{"formula": "L12 FePt₃", "case": "-1.5% uniaxial strain along [110]", "xc": "HSE06", "remark": "not the ground state; without LO-TO splitting", "highest phonon wavenumber at q = 0 (without LO–TO splitting) [1/cm]": 199}